DFT results

Q: What does r²SCAN+rVV10 with HSE06 band edges give for V_Te in HgCu2SiTe3S in Cm, no. 8 (Wyckoff position 2a (0.64, 0, 0.19))?
A: The unpaired electrons (charge 0) is 0.00 and the unpaired electrons (charge -1) is 1.

Task: estimate the r²SCAN+rVV10 with HSE06 band edges result for N_Se in AuKSe in Cmcm, no. 63.
Answer: unpaired electrons (charge 0) 1 and unpaired electrons (charge -1) 0.00